DFT results

DD-PBE0 on HSE06 geometries predicts that the complex formed by Mg incorporated on the Si sublattice and P incorporated on the Si sublattice (Mg_Si–P_Si) in 4H-SiC [P6₃mc, hexagonal] (4H polytype, charge 0, spin 1/2, on the quasi-cubic site of Si and the quasi-cubic site of Si, about C1 symmetry, nucleus: C with 3 Si at 1.85 to 1.87 Å and 1 Mg at 2.19 Å, with the most spin) has a ¹³C Fermi contact term a of 39.6 MHz, a b(¹³C) (where A∥ = a + 2b) of 47.8 MHz and a ∫(ρ↑ − ρ↓) dV over the atom's Voronoi cell of 0.505 electrons.